- Ru2RhTa (No. 123): SevenNet-0 (machine-learned potential) shear modulus (Hill average) 40.19 GPa, Young's modulus (Hill average) 114.9 GPa, elastic constant C11 327.6 GPa, elastic constant C12 233.9 GPa, elastic constant C13 249.9 GPa, elastic constant C33 324.8 GPa
- Al4GaP5 (No. 160): r2SCAN+D3(BJ) static permittivity 10
- MoSnSe4 (No. 187): rev-vdW-DF2 lattice constant a 3.521 Å, lattice constant c 12.83 Å, density 6.395 g/cm³, mean distance to the nearest neighbour 2.658 Å, shortest distance from Sn to its first shell of neighbours 2.725 Å, longest distance from Sn to its first shell of neighbours 2.725 Å
- Ga3Al3Sb4As2 (Pmm2): PET-OMat-S (machine-learned potential) shear modulus (Hill average) 31.37 GPa, Young's modulus (Hill average) 77.99 GPa, Poisson's ratio (Hill average) 0.243, Vickers hardness (empirical estimate) 4.737 GPa, longitudinal speed of sound in a polycrystal 4.484 km/s, transverse speed of sound in a polycrystal 2.613 km/s
- Ga3AsSb2 (No. 44), +1% strain along [010], no Poisson relaxation: BLYP energy relative to the unstrained cell 0.735 meV/atom, uniaxial stress, positive in tension 0.794 GPa
- TiSiO4 (No. 82): rigid-ion Morse (force field) bulk modulus 109 GPa
- AlScCu2O4 (No. 12), -0.5% strain applied along the [010] axis: DFT (PBE) mean electron mass 0.64 electron masses
- Nb2SrC2 (No. 10), biaxially strained by +2% in the (010) plane: DFT-LDA calculated band gap 0.0 eV
- NiMnAs2 (No. 164): r2SCAN meta-GGA (remark: not the ground state) density of states within about 0.2 eV of the Fermi level 0.541 states/eV per atom, mean Fermi velocity 5.578 10⁵ m/s, spin polarisation near the Fermi level -19.37 %, largest spin moment on one atom 3.150 μB
- BiSbO2Te2 (No. 65), cell parameters taken from BiSbO2Se2: DFT (PBE) density of states within about 0.2 eV of the Fermi level 0.347 states/eV per atom
- NbOS (No. 65): revTPSS density of states within about 0.2 eV of the Fermi level 0.476 states/eV per atom
- AlCuTe2 (No. 160): PET-MAD-S 1.6 (machine-learned potential) (remark: without LO-TO splitting) top optical phonon 373 cm⁻¹